Calculated properties

When SrCu2Te2 [P-3m1] is calculated with r2SCAN+rVV10, the calculated band gap is 1.2 eV.

When V9Si8O23F4 [P-1] is calculated with r2SCAN+rVV10, the calculated band gap is 2.0 eV.

When YCr2Si2C [P4/mmm] is calculated with GGA-PBEsol, the calculated band gap is 0.0 eV.

When W2CuSn [F-43m] is calculated with r²SCAN, the calculated band gap is 0.0 eV.